{"compound": "amorphous InGaZnO4", "system": "O atom (bonded to 3 In and 1 Zn at 2.07 to 2.17 Å), defect-free, quenched sample 7", "method": "HSE06 on r2SCAN geometries", "remark": "such values missed their lab check; a learned potential made the glass", "NQCC C_Q for ¹⁷O [MHz]": -2.06}